DFT results

MgZnO$_{2}$ (I4$_{1}$/amd), (001) surface, t$_{film}$ = 6.4 Å; DFT-r2SCAN; electron affinity χ: 2.73 eV
MnFe$_{4}$B$_{2}$P (Fmmm); DFT-PBEsol; density of states N(E) averaged over approximately E$_{F}$ ± 0.4 eV: 0.870 states/eV per atom; DOS spin polarization near E$_{F}$: -21.71 %; max. atomic spin moment m$_{s}$: 1.927 Bohr magnetons
Ta2Nb2Cr3 (P3m1); DFT-HSE06; heat of formation: 0.46 eV per atom
MgYAl (P6$_{3}$/mmc), (10-10) surface, t$_{film}$ = 13.1 Å; DFT-HSE06 (remark: doubtful: it includes the strain energy of another functional's geometry); surface formation energy: 1.52 J/m2
Au$_{5}$Cu$_{3}$ (P4/mmm), (110) surface, t$_{film}$ = 8.0 Å; DFT-HSE06; calculated band gap: 0.00 eV
L21 HfPd$_{2}$Sn, (110) surface, t$_{film}$ = 4.6 Å; MACE-MPA-0 (machine-learned potential); surface formation energy: 1.04 J/m2
BaTa$_{3}$NbO$_{6}$ (Pmmm); TM (remark: doubtful: it includes the strain energy of another functional's geometry); excess enthalpy over a mechanical mixture of P4/mmm BaNb$_{4}$O$_{6}$ and P4/mmm BaTa$_{4}$O$_{6}$: -3.297 meV atom⁻¹
AuCu3-type YTl$_{3}$ (Pm-3m), (111) surface, t$_{film}$ = 5.4 Å; DFT-r2SCAN; vacuum work function: 3.54 eV
beta-MgMoO$_{4}$, P$_{\mathrm{Mg}}$ center (site 1 of 2), with 25% phosphorus; PBEsol+SOC; total spin magnetic moment of the cell: 0.998 Bohr magnetons; magnitude of the largest atomic orbital magnetic moment: 0.057 Bohr magnetons
Fr$_{3}$As (P6$_{3}$/mmc), (0001) surface, t$_{film}$ = 11.3 Å; PET-MAD-S 1.6 (machine-learned potential); surface formation energy: 0.18 J/m2
CaCuAs (I4$_{1}$md), As$_{\mathrm{Cu}}^{×}$ center, 30-site supercell; DFT-HSE06; density of states N(E) averaged over approximately E$_{F}$ ± 0.4 eV: 0.106 states/eV per atom
In$_{2}$Ga$_{4}$AlSb$_{7}$ (Imm2), V$_{\mathrm{Sb}}^{×}$ center (next to 1 Al and 3 Ga), 28-site supercell; DFT-HSE06; calculated occupied-unoccupied gap: 0.000 eV
LaZnAsN (R3m); DFT-PBEsol; bulk modulus B: 79 GPa
Rb$_{4}$SeTe (R-3m); GW (G0W0@r2SCAN); calculated largest energy gap near the Fermi level: 3.176 eV; calculated occupied-unoccupied gap: 3.176 eV
Zr$_{4}$Fe$_{2}$As$_{3}$ (Amm2); DFT-PBEsol; density of states N(E) averaged over approximately E$_{F}$ ± 0.4 eV: 0.737 states/eV per atom; DOS spin polarization near E$_{F}$: -34.39 %; VRH shear modulus G: 76.86 GPa; Young's modulus (Voigt–Reuss–Hill average): 197.5 GPa; max. Γ phonon freq. (computed cell): 293.1 cm-1; max. atomic spin moment m$_{s}$: 1.498 Bohr magnetons
Ni2CuBi4 (P21/m); optPBE-vdW; density of states N(E) averaged over approximately E$_{F}$ ± 0.4 eV: 0.404 states/eV per atom
TiIrZn$_{2}$ (F-43m); DFT-HSE06; calculated band gap: 0.00 eV
CdZn$_{3}$Te$_{4}$ (Cm); HISS+SOC; calculated smallest direct gap: 1.932 eV
PtCu6 (R-3m), (10-11) surface, 10.4 Å film; DFT-r2SCAN; vacuum work function: 4.39 eV
Ti$_{6}$O$_{2}$N (P4$_{2}$/mnm); DFT-r2SCAN; V/N: 12.2 A^3/atom
IrB (Cmcm), (100) surface, t$_{film}$ = 10.1 Å; r2SCAN+SOC; vacuum work function: 4.98 eV
Cu$_{3}$NbS$_{3}$Se (R3m), Mg$_{\mathrm{Cu}}$ center, site fraction 1/12; WC; calculated largest energy gap near the Fermi level: 1.385 eV; calculated occupied-unoccupied gap: 0.000 eV
KRbSn$_{2}$S$_{3}$ (R-3m); DFT-PBEsol; V/N: 34.4 A^3/atom
Sr$_{2}$AgCu$_{3}$Sb$_{4}$ (C222); PBEsol+D3; density of states N(E) averaged over approximately E$_{F}$ ± 0.4 eV: 0.309 states/eV per atom